delafossite CuAlO2 (space group R-3m) | r²SCAN+U | net magnetic moment 0.00 μB/atom
GaHf2O4 (space group P2_1/c, #14) | r²SCAN | net magnetic moment 0.00 μB/atom
Al2ZrS5 (space group Cm, #8) | r²SCAN+rVV10 | net magnetic moment 0.00 μB/atom
ScTi9N9 (space group P-1) | r²SCAN | net magnetic moment 0.00 μB/atom
SnGe5Si (space group P2221) | r²SCAN | net magnetic moment 0.00 μB/atom
CdTh5Se4 (space group Cmcm, #63) | r²SCAN+rVV10 | net magnetic moment 0.00 μB/atom
Lu12Mo4Fe18CoAl (space group P-3m1) | r²SCAN | net magnetic moment 0.00 μB/atom
CrMn3Ga2 (space group P4mm) | GGA-PBEsol | net magnetic moment 0.00 μB/atom
Cr6PdGa4 (space group P4/mmm, #123) | r²SCAN | net magnetic moment 0.00 μB/atom
InSe (space group P6_3/m, #176) | r²SCAN+rVV10 | net magnetic moment 0.00 μB/atom
ZrRuTe (space group F-43m) | r²SCAN | net magnetic moment 0.00 μB/atom
Rh2PdSi3 (space group P-62m, #189) | r²SCAN | net magnetic moment 0.00 μB/atom
Tl2SnS2 (space group Fddd, #70) | GGA-PBEsol | net magnetic moment 0.00 μB/atom
Zr2SnSe5 (space group Cm) | r²SCAN+rVV10 | net magnetic moment 0.00 μB/atom
AlRuO3 (space group Pc) | r²SCAN | net magnetic moment 0.00 μB/atom
BaTa5Ni3 (space group P4/nmm) | r²SCAN | net magnetic moment 0.00 μB/atom
Cu (space group Fm-3m, #225) | r²SCAN | net magnetic moment 0.00 μB/atom
Mg3RuO5 (space group Cm, #8) | r²SCAN (remark: the magnetic order is undecided) | net magnetic moment 0.06 μB/atom
SrSnP2 (space group P2_12_12_1, #19) | r²SCAN+rVV10 | net magnetic moment 0.00 μB/atom
Lu4Co3RuO14 (space group R-3m, #166) | r²SCAN+U | net magnetic moment 0.00 μB/atom
Ta5Re2Os8Al5 (space group I4/m, #87) | r²SCAN | net magnetic moment 0.00 μB/atom
La3AgO5 (space group Pbca, #61) | r²SCAN | net magnetic moment 0.00 μB/atom
Mg2Ta8V3Be36C30 (space group P4/mmm, #123) | GGA-PBEsol | net magnetic moment 0.00 μB/atom
Sc2GeSe5 (space group Imm2, #44) | r²SCAN+rVV10 | net magnetic moment 0.00 μB/atom